Simulation summary

Within HSE06 ΔSCF on r2SCAN+rVV10 geometries, a Cl atom (bonded to Ta; one of 3 alike) of intact adsorbed TaCl5 on amorphous HfO2 with 6.7 F per nm² (coverage 0.84 per nm²) (remark: its lab check passed, but had no case like this; one small patch, and a learned potential made the glass; the surface is metastable, as it has a lower form) is found to have a binding energy Eb of the chlorine 2p3/2 level with respect to the vacuum level of the surface without adsorbates (calibrated to one measured line) of 205.64 eV.
Within HSE06 ΔSCF on r2SCAN+rVV10 geometries, a Cl atom (bonded to Si of the surface) of reacted SiH2Cl2 (split into ClH2Si (on Ge) and Cl (on Si)) on bare Si0.5Ge0.5(100), with buckled dimers (p(2×2)) (coverage 0.82 per nm²) (remark: its lab check passed, but had no case like this; one random arrangement of the alloy; other products may be lower) is found to have a binding energy Eb of the chlorine 2p3/2 level with respect to the vacuum level of the surface without adsorbates (calibrated to one measured line) of 203.86 eV.
Within HSE06 ΔSCF on r2SCAN+rVV10 geometries, a Cl atom (bonded to Si of the surface) of adsorbed atomic Cl on silicon (100) surface in the 2×1 reconstruction with one hydrogen atom bonded to each dimer atom (areal coverage of 0.85 per square nanometer) (remark: its lab check passed, but had no case like this; a bond of the surface opens) is found to have a binding energy Eb of the chlorine 2p3/2 level with respect to the vacuum level of the surface without adsorbates (calibrated to one measured line) of 203.92 eV.
A Cl atom (in CH3AlClO3; bonded to Al; accepting an H bond from O) of the adsorbed product of the step O-AlMeCl* + O3 → O-AlCl(OOOMe)* (earlier: AlMe2Cl monomer binds at O-H and loses Me as CH4) on hydroxyl-terminated α-Al2O3(0001) at a bridging OH coverage of 15.3 nm⁻² (areal coverage of 0.73 per square nanometer) was studied in HSE06 ΔSCF on r2SCAN+rVV10 geometries (remark: its lab check passed, but had no case like this; the product may have lower forms), where its binding energy Eb of the chlorine 2p3/2 level with respect to the vacuum level of the surface without adsorbates (calibrated to one measured line) equals 202.38 eV.
Within r2SCAN ΔSCF on r2SCAN+rVV10 geometries, a Cl atom (bonded to 3 Zr of the surface) of the adsorbed product of the step SiCl3* → SiCl2* + Cl* (earlier: Si2Cl6 dissociates at its bond to SiCl3; SiCl3 = trichlorosilyl) on clean (-111)-oriented monoclinic ZrO2 surface (areal coverage of 0.75 per square nanometer) (remark: its lab check passed, but had no case like this; the product may have lower forms) is found to have a binding energy Eb of the chlorine 2p3/2 level with respect to the vacuum level of the surface without adsorbates (calibrated to one measured line) of 204.23 eV.
Within PBEsol ΔSCF on r2SCAN+rVV10 geometries, a Cl atom (bonded to Si, and to Ti of the surface; one of 2 alike) of intact adsorbed SiHCl3 on hydroxylated anatase TiO2(001) at a terminal OH coverage of 4.7 nm⁻² (areal coverage of 0.78 per square nanometer) (remark: its lab check passed, but had no case like this; the real surface's full reconstruction is left out) is found to have a binding energy Eb of the chlorine 2p3/2 level with respect to the vacuum level of the surface without adsorbates (calibrated to one measured line) of 204.57 eV.